First-principles data

Within MACE-MPA-0 (machine-learned potential), Sr4PdCu3 (space group Pmm2) is found to have a ΔEf of -0.23 eV atom⁻¹.

Rb2TlLuCl6 (space group P4/mmm) was studied in r2SCAN, where its ΔEf equals -2.02 eV atom⁻¹.

Within PBEsol, intermetallic IrCuAl6 (space group P-6m2) is found to have a ΔEf of -0.30 eV atom⁻¹.

Within PBEsol, ZnNi5 (space group P-62m) is found to have a ΔEf of -0.06 eV atom⁻¹.

Within vdW-DF2, the iridium bismuth telluride IrBiTe (space group Pmn21) is found to have a ΔEf of -0.15 eV atom⁻¹.

CrGaF6 (space group P3) was studied in HSE06, where its ΔEf equals -2.91 eV atom⁻¹.

intermetallic BaHg2Bi4 (space group Cmmm) was studied in r2SCAN+D3(BJ), where its ΔEf equals -0.27 eV atom⁻¹.

Within SCAN, ordered AgIn0.5Al0.5S0.5Se1.5 (space group P1) (remark: doubtful: it includes the strain energy of another functional's geometry) is found to have a ΔEf of -0.63 eV atom⁻¹.

intermetallic Ti2TaSn (space group P42/mmc) was studied in PBEsol, where its ΔEf equals -0.24 eV atom⁻¹.

Within HSE06, LiBrI6 (space group R-3m) (remark: doubtful: it includes the strain energy of another functional's geometry) is found to have a ΔEf of -0.44 eV atom⁻¹.

Hf3Si (space group Cmcm) was studied in SevenNet-0 (machine-learned potential), where its ΔEf equals -0.30 eV atom⁻¹.

SiO2 (space group C2/m) was studied in LDA, where its ΔEf equals -3.09 eV atom⁻¹. As measured, SiO2 (alpha quartz, P3121) has a formation enthalpy of -910.94 kJ/mol.

C14H18Ag2Cl4P2 (space group C2/m) was studied in optB88-vdW (remark: doubtful: it includes the strain energy of another functional's geometry), where its ΔEf equals -0.11 eV atom⁻¹.

intermetallic RuSnPb (space group Ima2) was studied in PET-OMat-S (machine-learned potential), where its ΔEf equals 0.08 eV atom⁻¹.

Within r2SCAN, intermetallic FePd2Co2Pt4 (space group Cm) is found to have a ΔEf of -0.16 eV atom⁻¹.

Within r2SCAN+D3(BJ), the vanadium tin platinum telluride VSn2Pt2Te10 (space group P-3m1) (remark: doubtful: it includes the strain energy of another functional's geometry) is found to have a ΔEf of -0.30 eV atom⁻¹.

K3AsS4 (space group I-43m) was studied in r2SCAN+D3(BJ)-ATM, where its ΔEf equals -1.10 eV atom⁻¹.

the strontium platinum oxide Sr2PtO4 (space group Cmmm) was studied in PBEsol, where its ΔEf equals -1.96 eV atom⁻¹.

ZnAl4As4S (space group R3m) was studied in rSCAN (remark: doubtful: it includes the strain energy of another functional's geometry), where its ΔEf equals -0.71 eV atom⁻¹.

Within r2SCAN, the rubidium osmium sulfide Rb3OsS4 (space group I4/mmm) is found to have a ΔEf of -0.69 eV atom⁻¹.

Within PET-MAD-S 1.6 (machine-learned potential), intermetallic NaIn3 (space group Pm-3m) is found to have a ΔEf of -0.17 eV atom⁻¹.

the copper calcium aluminum selenide CuCaAlSe3 (space group Cm) was studied in HSE06, where its ΔEf equals -1.14 eV atom⁻¹.

the zirconium tungsten ruthenium silicide Zr2WRu3Si3 (space group Amm2) was studied in LDA (remark: doubtful: it includes the strain energy of another functional's geometry), where its ΔEf equals -0.75 eV atom⁻¹.

the cadmium hafnium nitride CdHfN2 (space group P3m1) was studied in r2SCAN, where its ΔEf equals -0.97 eV atom⁻¹.